DFT results

r2SCAN+rVV10 gives a single H2O molecule on freestanding monolayer h-BN with a pore formed by removing one N atom and its three neighbors and replacing the 6 edge atoms with O a zero-point correction to the energy relative to the free gas (at the transition state for passing through) of 0.132 eV. r2SCAN+rVV10 predicts that one He atom on free-standing monolayer h-BN with a ten-atom hole (two fused rings) whose 8 rim atoms each carry one H (the relaxed defect's two sides differ, and one is called the upper) has a zero-point correction to the energy relative to the free gas (at the transition state for passing through) of 0.020 eV. r2SCAN+rVV10 gives an isolated N2 molecule on unsupported graphene with a V_6 pore (one hexagon removed) lined by 6 N atoms in place of C a zero-point correction to the energy relative to the free gas (at the transition state for passing through) of 0.045 eV. r2SCAN+rVV10 predicts that one Ar atom on free-standing graphene with a six-atom hole (one ring) has a zero-point correction to the energy relative to the free gas (at the transition state for passing through) of 0.017 eV. r2SCAN+rVV10 predicts that one Ne atom on free-standing monolayer h-BN with a ten-atom hole (two fused rings) whose 8 rim atoms each carry one H (the relaxed defect's two sides differ, and one is called the upper) has a zero-point correction to the energy relative to the free gas (at the transition state for passing through) of 0.019 eV. r2SCAN+rVV10 gives a single CO2 molecule interacting with a perfect freestanding hexagonal SiO2 bilayer a zero-point correction to the energy relative to the free gas (at the transition state for passing through) of 0.045 eV.